Computed values

r2SCAN+rVV10 run on BCl2 adsorbate on the (101) surface of α-cristobalite SiO2 with a single silanol coverage of 4.9 per nm², molecular adsorption, coverage 0.61 nm⁻² (remark: at best metastable, as a reacted form is lower in r2SCAN+rVV10) finished: shortest bond from adsorbate B to surface O = 1.57 Å, shortest hydrogen bond (O-H···Cl, from the surface's H to the acceptor) = 2.21 Å, largest change in B-Cl bond length on adsorption = 0.100 Å
r2SCAN+rVV10 run on BF3 adsorbed on hydroxylated α-Al2O3(0001), with 15.3 bridging OH per nm², coverage 0.73 per nm², intact finished: shortest bond from adsorbate B to surface O = 1.54 Å, shortest hydrogen bond (O-H···F, from the surface's H to the acceptor) = 1.84 Å, largest change in B-F bond length on adsorption = 0.091 Å